* wurtzstannite Cu$_2$ZnSnS$_4$, substitutional Si impurity at the Sn site, 1-in-4 replacement: HSE06 a-axis lattice constant 7.583 Å, b-axis length 6.629 Å, unit-cell parameter c 6.289 Å, average nearest-neighbor distance at the 4-coordinate dopant site 2.159 Å, relative variation of the volume per atom -2.351 %
* orthorhombic Sr$_4$PdZn$_3$ in Pmm2, substitutional Ga impurity at the Zn site (site 3 of 3), 1-in-12 replacement: HSE06 (remark: doubtful: it includes the strain energy of another functional's geometry) substitution energy E$_{sub}$ -0.45 eV
* rhombohedral Ba$_2$Mg$_3$Ag in R$\bar{3}$m, neutral Ag vacancy, supercell size: 24 atoms, reference: pure elements: HSE06 (remark: doubtful: it includes the strain energy of another functional's geometry) ΔE$_f$ 0.88 eV
* Hf2TiN2 in C2/m, O substituting for N (next to 5 Hf and 1 Ti), 1 in 12: PBEsol electronic density of states near the Fermi level (within about 0.4 eV) 0.451 states/eV per atom
* tetragonal Ca$_2$Pd$_3$ (100) surface in P4/mbm, 14.0 Å thick film: PBEsol surface energy σ 1.02 J/m²
* tetragonal ordered BeS$_{0.5}$Se$_{0.5}$ in P$\bar{4}$m2, substitutional As impurity at the S site, As doping level: 6.25%: r2SCAN net μ$_{spin}$ per cell 1 μ_B, maximum local spin moment 0.271 μ_B
* Sc3As2S in P-3m1, (10-10) surface, 6.5 Å film: optPBE-vdW (remark: doubtful: it includes the strain energy of another functional's geometry) surface energy σ 1.87 J/m²
* trigonal ordered Hf$_{0.6}$Zr$_{0.4}$S$_{0.2}$Se$_{1.8}$ in P3m1, substitutional Bi impurity at the Se site (site 1 of 9), 1-in-36 replacement: PBEsol (remark: doubtful: it includes the strain energy of another functional's geometry) substitution energy E$_{sub}$ 2.38 eV